First-principles data

Formula  Space group  Functional  Atomic volume [Å³ per atom]
intermetallic Ti8AlSn2  C2/m  r²SCAN  18
EuNaP2S6  P-1  r²SCAN  24
Cl2Nb2O7Pr2  C2/m  r²SCAN  15
intermetallic VFe2Rh3  Cmmm  r²SCAN  13
Sr3Pd2Sn2  Pbcm  r²SCAN  28
intermetallic NbPdGa2  P4/mmm  r²SCAN  15
intermetallic HfNiRhAl  F-43m  r²SCAN  15
scandium chromium aluminum carbide (Sc2CrAlC)  P4/mmm  r²SCAN  16
Li4ZrIrO6  C2  r²SCAN  10
intermetallic TiCuAuAl  F-43m  r²SCAN  15
C15H12S8  P21/c  r²SCAN+rVV10  13
thallium calcium magnesium bromide (Tl2CaMgBr6)  R-3  r²SCAN+rVV10  31